Computed values

CoBr2 (space group P-3m1) by r2SCAN+rVV10 (remark: doubtful) -> conduction-band effective mass 5.45 m0